Within PET-OMAD-S (machine-learned potential), the (100) surface plane of FeB-type titanium monosilicide [Pnma, #62] (9.7 Å film) is found to have a γ_surf of 2.50 J/m2.